Task: estimate the r²SCAN result for the 119Sn Mössbauer spectrum of Sr2RhPd3Sn4 in P-4m2.
Answer: average Mössbauer isomer shift (IS) referenced to CaSnO₃ or SnO₂ 1.83 mm/s

Q: What does r²SCAN give for monoclinic intermetallic MnFeNi₄ in #12?
A: The DOS(E_F) is 0.59 per eV per atom.

Task: estimate the r2SCAN+rVV10 result for monoclinic CsRbSiTe₂S in #12.
Answer: CBM effective mass 1.10 m_e

Q: What does r2SCAN+rVV10 give for tetragonal Sc₄BiSb₃ (scandium bismuth antimonide) in #139?
A: The shortest Sc–Sb distance is 2.91 angstrom and the shortest Sc–Bi distance is 2.95 angstrom.

Q: What does r2SCAN+rVV10 give for monoclinic TlNbOCl₄ in #5?
A: The CBM effective mass is 1.40 m_e.

Q: What does r²SCAN give for tetragonal HfNbSi (hafnium niobium silicide) in #129?
A: The imaginary part of the interband dielectric function at 3 eV is 19 and the imaginary part of the interband dielectric function at 5 eV is 8.0.

Q: What does r²SCAN give for orthorhombic intermetallic NbCoNiRu in #47?
A: The C44 is 146 GPa, the C55 is 164 GPa and the C66 is 144 GPa.

Q: What does r2SCAN shifted to the HSE06 gap give for orthorhombic AuP (gold phosphide) in #74?
A: The refractive index at 589 nm for light polarized along a is 4.54, the n (E ∥ b, λ = 589 nm) is 3.81 and the index of refraction for c-polarized light (589 nm) is 3.66.

Q: What does r2SCAN+rVV10 shifted to the HSE06 gap give for monoclinic ordered Cs₁.₅K₀.₅NpTe₃ in #12?
A: The theoretical onset energy in excess of the band gap E_g is 0.12 eV, the lowest photon energy with direct absorption coefficient α_dir ≥ 10 μm⁻¹ is 2.05 eV, the absorption coefficient at 589 nm from direct transitions is 12 per μm and the theoretical maximum power conversion efficiency of a 0.5 μm thick solar cell from direct absorption is 25.7 %.

Task: estimate the r²SCAN result for SrAuAl in P4/nmm.
Answer: imaginary part of the interband dielectric function at 0.5 eV 21, imaginary part of the interband dielectric function at 0.75 eV 11, imaginary part of the interband dielectric function at 1 eV 12, imaginary part of the interband dielectric function at 1.25 eV 16, imaginary part of the interband dielectric function at 1.5 eV 15 and imaginary part of the interband dielectric function at 2 eV 16

Task: estimate the r²SCAN result for TlBi2PuO8 in C2/m.
Answer: average net Bader charge per Tl atom 1.60 e, average net Bader charge per Bi atom 2.05 e, average net Bader charge per Pu atom 2.77 e and average net Bader charge per O atom -1.06 e

Task: estimate the r²SCAN result for rhombohedral intermetallic Mg₄RhAgAu₂ in #166.
Answer: incompressibility 95 GPa